DFT results

With BEEF-vdW, we obtain for HfCoSi3 (Cmmm, #65) (remark: doubtful: it includes the strain energy of another functional's geometry) a formation enthalpy of -0.54 eV atom⁻¹.
Calculations on neutral antisite Mg on the Ru sublattice (MgRu) (4-fold site) in MgRu6As4 (P-6m2, #187) (33-atom cell) with HISS yield a DOS within ~0.4 eV of EF of 0.324 states/eV per atom.
With HSE, we obtain for Br substituting for S (3-fold site) in Ta4AlS8 (F-43m) (3.12% Br) (remark: doubtful: the cells may differ in a second way, such as a distortion that only some of them made, so their differences needn't come from the stated change) a DOS within ~0.4 eV of EF of 0.164 states/eV per atom.
With DFT-LDA, we obtain for Sr2Ca2Bi2S (Fmmm, #69) a computed energy gap of 0.55 eV.
Calculations on P incorporated on the Si sublattice (PSi) (site 2 of 2) in AuSiAs (P1, #1) (1 in 12) with vdW-DF-C09 (remark: doubtful: it includes the strain energy of another functional's geometry) yield a substitution energy of 0.22 eV.
Calculations on Ca4PtAu (P4/mmm, #123) with vdW-DF-C09 yield a cell volume per atom of 28.7 Å³/atom.
With vdW-DF-cx, we obtain for the (10-10) surface of Sc3RhAl3Si2 (P-62m) (22.8 Å film) (remark: doubtful: it includes the strain energy of another functional's geometry) a surface energy of 1.81 J m⁻².
With GGA-PBEsol, we obtain for CaLaInGa (F-43m, #216) a formation enthalpy of -0.50 eV atom⁻¹.
With GGA-PBEsol, we obtain for the (010) face of ScO2 (scandium dioxide) (C2/m, #12) (8.4 Å film) a computed Eg^dir of 2.753 eV.
Calculations on a neutral Ga-site vacancy (VGa) in HgGaAlS3Se (P1, #1) (35-atom cell) with DFT-LDA yield a total magnetization of the cell of 1 μB and a max. atomic spin moment ms of 0.532 μB.
Calculations on KRhTe2 (R3m, #160) with MVS yield a hole effective mass mh* harmonically averaged over directions of 0.652 m_e.
With GW (G0W0 from r2SCAN), we obtain for a LaTlSeTe(11-20) slab (R3m, #160) (4.5 Å film) a computed Eg^dir of 4.283 eV.
With r²SCAN, we obtain for a neutral K-site vacancy (VK) in KIBr2 (R-3m, #166) (28-atom cell) a total magnetization of the cell of 0.938 μB and a max. atomic spin moment ms of 0.063 μB.
With DFT-LDA, we obtain for NbPd3Zn2 (P4/mmm, #123) a DOS within ~0.4 eV of EF of 0.422 states/eV per atom.
With r2SCAN+D3(BJ)-ATM, we obtain for a Mg3Ir2CuIn3(10-10) slab (P-62m, #189) (13.2 Å film) (remark: doubtful) a DOS within ~0.2 eV of EF of 0.373 states/eV per atom.
With PBEsol+DMFT, we obtain for a neutral Ir-site vacancy (VIr) (site 2 of 3) in Sc3Ir2Co (P-3m1, #164) (36-atom cell) a long-time d-shell moment in the paramagnet (maximum over sites) of 0.334 μB and a maximum short-time (τ = 0) d-shell moment of 1.468 μB.